When a free-standing (001) film of 6 cation layers cut from antipolar orthorhombic (Pbca) Hf0.5Zr0.5O2 (indexed on a 10.0 × 5.2 × 5.1 Å cell, Hf and Zr in alternate planes, bare, doped with 2 N for O and 1 O vacancy per 53 Å² cell, dopants in the second cation layer) is calculated with r2SCAN+rVV10 (remark: not checked against measurements; includes a lasting rearrangement of the host; includes a move of the O vacancy to the surface), the mean number of cations bound to N is 4, the mean bond length of N is 2.130 Å, the mean Bader charge of N is -1.70 e, the shortest distance from N to N is 3.57 Å, the shortest distance from N to O vacancy is 4.60 Å and the mean change in the bond vectors far from the dopants is 0.08 Å.

We ran r2SCAN+rVV10 on an unsupported (101) nanosheet comprising 6 cationic layers of t-ZrO₂ (P42/nmc) (indexed on a 3.6 × 3.6 × 5.2 Å cell, bare, doped with 1 N for O and 1 F for O per 45 Å² cell, dopants in the middle layers) (remark: not checked against measurements) and found that its mean number of cations bound to N is 4, its mean bond length of N is 2.130 Å, its mean Bader charge of N is -1.66 e, its mean number of cations bound to F is 4, its mean bond length of F is 2.370 Å and its mean Bader charge of F is -0.82 e.